According to SCAN, NbSn2PtTe4Se4 in P2/m (remark: doubtful: it includes the strain energy of another functional's geometry) has a mixing enthalpy with respect to P2/m NbSn2PtTe8 and P2/m NbSn2PtSe8 of 2.108 meV per atom.